C2H5KN3O4PS (space group P-1) / r2SCAN+rVV10 / mean net atomic charge of K from Bader analysis 0.89 e / mean net atomic charge of C from Bader analysis 2.00 e / mean net atomic charge of P from Bader analysis 3.32 e / mean net atomic charge of O from Bader analysis -1.33 e / mean net atomic charge of N from Bader analysis -1.54 e / mean net atomic charge of H from Bader analysis 0.57 e
CaPdAl (space group No. 62) / r²SCAN / imaginary part of the interband dielectric function at 3 eV 6.9 / imaginary part of the interband dielectric function at 5 eV 3.8
K3Ca2IrO6 (space group No. 12) / r²SCAN / NN Ir–O separation 1.96 Å / NN Ca–O separation 2.33 Å / NN K–O separation 2.63 Å
La5O4F7 (space group No. 5) / r²SCAN / mean Bader basin volume V_Bader of La 18.1 Å^3 / mean Bader basin volume V_Bader of O 14.8 Å^3 / mean Bader basin volume V_Bader of F 13.8 Å^3
Ca3Cu2Sn3 (space group No. 63) / r²SCAN / NN Cu–Sn separation 2.63 Å / NN Ca–Sn separation 3.19 Å / NN Ca–Cu separation 3.21 Å
LiPaBr4 (space group No. 12) / r2SCAN+rVV10 / NN Li–Br separation 2.71 Å / NN Pa–Br separation 2.85 Å
SrGe(PO4)2 (space group C2/c) / r²SCAN / mean net atomic charge of Sr from Bader analysis 1.72 e / mean net atomic charge of Ge from Bader analysis 2.70 e / mean net atomic charge of P from Bader analysis 3.89 e / mean net atomic charge of O from Bader analysis -1.53 e
SrAg2TeSe4 (space group No. 74) / r2SCAN+rVV10 / optical reflectivity R at 450 nm 64 % / optical reflectivity R at 550 nm 61 % / optical reflectivity R at 633 nm 61 % / optical reflectivity R at 650 nm 60 %